Computed values

| Compound | Space group | System | Theory | ⟨d_NN⟩ [Å] | Distance between the top and bottom atomic planes of the slab [Å] | Shortest interatomic distance [Å] |
|---|---|---|---|---|---|---|
| SmScO3 | Pnma | (100) surface, 8.6 Å film | GGA-PBEsol | 2.083 | 7.357 | 1.986 |